DFT results

Task: estimate the r2SCANh result for ordered Ba0.5Sr0.5Zn2P2 (P-3m1, No. 164).
Answer: theoretical smallest direct gap 1.55 eV, ρ 4.76 g/cm3 and E_compound − E_competing phases 21 meV atom⁻¹

Task: estimate the r2SCAN result for Zr2TaNb6Pb (P4/mmm, No. 123) (no spin).
Answer: volume per atom 19.9 Å3/atom

Task: estimate the DD-r2SCANH result for NaVO3 (sodium trioxovanadate(V)) (R3c, No. 161).
Answer: DD-r2SCANH minimum direct gap minus fundamental gap 0.19 eV

Q: What does HSE06 give for Zr3TaO3NS4 (P21, No. 4)?
A: The theoretical bandgap energy is 3.08 eV.

Task: estimate the Boltzmann equation in r2SCAN result for C40 molybdenum disilicide (temperature: 300).
Answer: r2SCAN BTE phonon thermal conductivity κ_ph in the direction of poorest heat conduction at room temperature 16.33 W m-1 K-1, lattice thermal conductivity anisotropy ratio κ_max/κ_min at room temperature (BTE, r2SCAN) 1.53, average frequency-normalised phonon linewidth at room temperature (Boltzmann transport, r2SCAN) 0.44 % and relative coherence contribution to the lattice thermal conductivity at room temperature (BTE, r2SCAN) 1.35 %

Task: estimate the r2SCAN result for NaBeP(001) (P4/nmm, No. 129).
Answer: ionization potential (IP) 2.09 eV

Task: estimate the r2SCAN result for Bi2Si2O7 (P-1, No. 2).
Answer: theoretical smallest direct gap 3.73 eV

Task: estimate the r2SCAN result for CuSc2Te4 (Fd-3m, No. 227).
Answer: ΔH_f -1.03 eV atom⁻¹

Q: What does r2SCAN give for PtCrNbO6 (P312)?
A: The maximum local moment m_max is 2.36 μB, the saturation magnetization is 0.00 T and the E(lowest non-FM order) − E(FM) is -1 meV per magnetic atom.

Task: estimate the r2SCAN result for the (100) facet of La3Ga5O12 (lanthanum gallium garnet) (Ia-3d, No. 230).
Answer: surface energy γ 1.29 J/m^2

Q: What does r2SCAN+rVV10 give for Li2GaB2 (R-3m, No. 166)?
A: The ΔH_f is -0.15 eV atom⁻¹.

Q: What does MPB, on r2SCAN with the gap of HSE06 give for LiInS2 (lithium indium sulfide) (P3m1, No. 156)?
A: The shortest anomalous-dispersion wavelength λ_min of a waveguide is 700 nm.

Q: What does HSE06 give for Al3BS2 (P63/mmc)?
A: The ΔH_f is -0.69 eV atom⁻¹.

Q: What does r2SCAN give for Be4Si3P2Se3 (P-4m2)?
A: The bulk modulus B_0 is 88 GPa.

Task: estimate the a fit to the RPA's screening (on r2SCAN's bands) result for BaYAlTiO6 (Cm, No. 8).
Answer: screening parameter μ 1.45 Å⁻¹

Q: What does r2SCAN+U with the gap of G0W0 from r2SCAN, with independent particles give for RhVO4 (P43) (gap: G0W0, wavelength: 365, period: 100, width: 30, height: 150)?
A: The thin-film refractive index (n) at λ = 365 nm is 2.46 and the k_film(365 nm) is 1.20.

Q: What does r2SCAN give for K2BaS2(0001) (P-3m1, No. 164)?
A: The surface energy γ is 0.15 J/m^2.

Task: estimate the r2SCAN+U result for MoSiO4 (Cc).
Answer: shear modulus μ 99 GPa and Young's modulus (Y) 256 GPa

Q: What does r2SCAN give for Li2Pd (P6/mmm, No. 191)?
A: The ρ is 4.82 g/cm3, the cohesive energy is 2.76 eV atom⁻¹ and the Fermi-level density of states is 0.226 per eV per atom.

Q: What does isotropic Eliashberg theory in r2SCAN give for TiVC2 (Pmmn, No. 59) (spin-orbit: if heavy)?
A: The r2SCAN-based isotropic Migdal–Eliashberg critical temperature corrected for spin-orbit interaction where applicable is 12.3 K.

Q: What does vdW-DF-cx give for ReSeS (rhenium sulfide selenide) (C2/c, No. 15)?
A: The ΔH_f is -0.49 eV atom⁻¹.

Q: What does the bands' velocities (r2SCAN, with PBEsol's spin-orbit correction) give for Y2SbTe3 (P-4m2) (spin-orbit: if heavy)?
A: The r²SCAN intraband plasma frequency with spin-orbit coupling correction, if any is 4.78 eV.

Q: What does r2SCAN give for PtVB5P6O26 (P2)?
A: The volume per atom is 11.7 Å3/atom.

Task: estimate the HSE06 with independent particles, at long wavelengths result for Ta2Ir2InSb (I-42d, No. 122) (wavelength: 365).
Answer: independent-particle refractive index n(λ → ∞) from the HSE06 band structure 3.84 and long-wavelength birefringence in the independent-particle approximation with HSE06 bands 0.004